Calculated properties

Task: estimate the r²SCAN+rVV10 result for a rearranged form of fluorinated α-Al2O3(1-102), with terminal F and bridging F, after adsorbing 6.6 HF per nm² (1.22 nm² supercell) (remark: a rebuilt layer, which a real surface needn't reach).
Answer: highest occupied level of the slab's upper half (relative to vacuum) -7.81 eV and lowest unoccupied level of the slab's upper half (relative to vacuum) -1.49 eV